DFT results

AlSF (P3m1) by r2SCAN+D3(BJ) => highest Γ-point phonon frequency of the simulation cell 824.0 1/cm
ZnRhCuSi (F-43m) by RPA@r2SCAN => formation energy -0.12 eV/atom
NaAlSnTe₃Se (P1) by LDA => conduction-band effective mass 0.38 m0
potassium platinum selenide KPt₂Se₃ (R-3m) by AK13 => mean clamped-ion dielectric constant 7.653, orientationally averaged refractive index in the long-wavelength limit 2.766
intermetallic BaAuZn₂ (R-3m), on the lattice of BaPdZn2 by WC => DOS within ~0.2 eV of E_F 0.690 states/eV per atom, ⟨v_F⟩ 5.123 10⁵ m/s
TeSe₃O₈ (Ama2), -3% uniaxial strain along [010], other dimensions held by rVV10 => total energy per atom referenced to zero strain 1.787 meV atom⁻¹, σ_uniaxial (tensile > 0) -1.310 GPa
MnAu2Ga (Fm-3m) by GGA-PBEsol => net magnetic moment μ 0.98 Bohr magnetons per atom
EuAg5 (F-43m) by HSE => theoretical band gap E_g 0.00 eV